Q: What does HSE06 give for KRuO4 (I41/a)?
A: The net magnetic moment μ is 0.00 μ_B/atom.